Computed values

Formula & Space group & Case & Method & Remark & Result \\
\hline
InGaAs2 & Pmm2 & neutral In-on-As antisite (next to 4 Ga), 24-atom cell & BEEF-vdW & - & calculated E_LUMO − E_HOMO 0.000 eV \\
Ga7As5Sb2 & #8 & S(Sb) center (site 1 of 2), 1 out of 6 & DFT-r2SCAN & - & calculated E_LUMO − E_HOMO 0.000 eV \\
Mg2Cd4SeTe5 & #156 & neutral Cd(Te) center (site 2 of 5), 48-atom simulation cell & DFT-HSE06 & doubtful: the k-points may have missed a band edge, or a crossing of bands & calculated E_LUMO − E_HOMO 0.277 eV \\
In7GaTe3Se5 & #156 & neutral V(In) center (site 1 of 7), 48-atom simulation cell & HSE06+D3(BJ) & - & calculated E_LUMO − E_HOMO 0.000 eV; largest atomic spin magnetic moment 0.116 Bohr magnetons \\
Cu2ZnGeS2Te2 & #5 & Br(S) center, 1 out of 8 & DFT-PBEsol & doubtful: the moment doesn't fit the electron count, so bands are partly filled on this k-mesh & calculated E_LUMO − E_HOMO 0.000 eV \\
PbSn4STe4 & #139 & Sb(Sn) center (next to 6 Te), 25% Sb doping & rev-vdW-DF2 & - & calculated E_LUMO − E_HOMO 0.000 eV \\
Mg2InSbN4 & #31 & Au(Mg) center, 1 out of 8 & sX-LDA & - & calculated E_LUMO − E_HOMO 0.852 eV; cell spin magnetic moment 1 Bohr magnetons; largest atomic spin magnetic moment 0.445 Bohr magnetons \\
dicesium carbonate (Cs2CO3) & #14 & N(O) center (site 1 of 3), 1 out of 12 & DFT-HSE06 & - & calculated E_LUMO − E_HOMO 3.556 eV; cell spin magnetic moment 1 Bohr magnetons; largest atomic spin magnetic moment 0.392 Bohr magnetons \\
CdHg3Se4 & I-42m & Zn substituting for Cd, 1 in 4 & DFT (LDA) & - & calculated E_LUMO − E_HOMO 0.000 eV \\
RbGeBr2I & #11 & neutral I(Ge) center, 30-atom simulation cell & DD-r²SCANH & - & calculated E_LUMO − E_HOMO 2.111 eV; cell spin magnetic moment 1 Bohr magnetons; largest atomic spin magnetic moment 0.188 Bohr magnetons \\
vanadium(III) nitride (VN) & #109 & Mn(V) center, 1 out of 18 & DFT-r2SCAN & - & calculated E_LUMO − E_HOMO 0.000 eV \\
GaAl6As6Sb & #160 & neutral V(As) center (site 1 of 6), 42-atom simulation cell & TASK & - & calculated E_LUMO − E_HOMO 0.000 eV \\
SnGe10Si & #8 & - & LAK & - & calculated E_LUMO − E_HOMO 0.162 eV \\
In6Al2P7Sb & #160 & Ru(In) center (site 2 of 6), 1 out of 18 & DFT-HSE06 & - & calculated E_LUMO − E_HOMO 0.000 eV; cell spin magnetic moment 1 Bohr magnetons; largest atomic spin magnetic moment 0.794 Bohr magnetons \\
Cd9SnSe8 & #160 & large pair separation & DFT-PBEsol & doubtful: the moment doesn't fit the electron count, so bands are partly filled on this k-mesh & calculated E_LUMO − E_HOMO 0.000 eV \\
HgZnSn2Sb4 & #82 & Fe(Sn) center (site 2 of 2), 1 out of 8 & DFT-HSE06 & doubtful: the moment doesn't fit the electron count, so bands are partly filled on this k-mesh & calculated E_LUMO − E_HOMO 0.000 eV; cell spin magnetic moment 3.743 Bohr magnetons; largest atomic spin magnetic moment 3.511 Bohr magnetons \\
Sn3GeSi6 & #160 & In(Sn) center (site 2 of 3), 1 out of 12 & r²SCAN+rVV10 & doubtful: the moment doesn't fit the electron count, so bands are partly filled on this k-mesh & calculated E_LUMO − E_HOMO 0.000 eV \\
MgPb3Sn2Se6 & P3m1 & neutral Pb-on-Se antisite (site 6 of 6), 36-atom cell & r²SCANh & doubtful: the moment doesn't fit the electron count, so bands are partly filled on this k-mesh & calculated E_LUMO − E_HOMO 0.000 eV; cell spin magnetic moment 1.5 Bohr magnetons; largest atomic spin magnetic moment 0.290 Bohr magnetons \\
Ge3Si & #6 & Ga(Ge) center (site 3 of 12), 1 out of 24 & DFT-PBEsol & - & calculated E_LUMO − E_HOMO 0.000 eV \\
K2TlFeO4 & #82 & Ni(Fe) center, 1 out of 4 & BLYP & not the ground state & calculated E_LUMO − E_HOMO 0.000 eV \\
YSc3C2S2 & #156 & - & optB86b-vdW & - & calculated E_LUMO − E_HOMO 0.000 eV \\
KAuTe & #194 & - & DFT-HSE06 & - & calculated E_LUMO − E_HOMO 0.055 eV \\
Mn2SnS6 & #12 & neutral Mn(i) center, 27-atom simulation cell & rVV10 & - & calculated E_LUMO − E_HOMO 0.000 eV \\
SrV2P4O14 & #2 & N(P) center (site 1 of 2), 1 out of 8 & DFT-HSE06 & - & calculated E_LUMO − E_HOMO 1.829 eV; cell spin magnetic moment 8 Bohr magnetons; largest atomic spin magnetic moment 1.636 Bohr magnetons \\
Mo2S3Te & #26 & neutral Mo(Te) center, 24-atom simulation cell & rVV10 & - & calculated E_LUMO − E_HOMO 0.061 eV \\
TlMnAlF6 & P312 & neutral H interstitial, 27-atom cell & DFT-HSE06 & - & calculated E_LUMO − E_HOMO 3.278 eV; cell spin magnetic moment 14 Bohr magnetons; largest atomic spin magnetic moment 4.648 Bohr magnetons \\
ferrous dititanate (FeTi2O5) & #2 & - & DFT-HSE06 & - & calculated E_LUMO − E_HOMO 1.674 eV; largest atomic spin magnetic moment 3.603 Bohr magnetons \\
Cu2CdGeS2Te2 & #42 & neutral S(i) center, 32-atom simulation cell & PBEsol+D3(BJ) & - & calculated E_LUMO − E_HOMO 0.062 eV \\
PtS & P42/m & Ge substituting for S, 1 in 16 & AM05 & - & calculated E_LUMO − E_HOMO 0.034 eV \\
CsVP2S7 & #5 & neutral S(P) center, 33-atom simulation cell & r²SCAN+D3(BJ) & - & calculated E_LUMO − E_HOMO 0.433 eV \\
Sn2Pt2S5Se3 & #156 & - & vdW-DF2 & - & calculated E_LUMO − E_HOMO 0.165 eV \\
Mg3HgS4 & Cmmm & P substituting for S (next to 2 Hg and 4 Mg), 1 in 16 & B1WC & - & calculated E_LUMO − E_HOMO 0.000 eV \\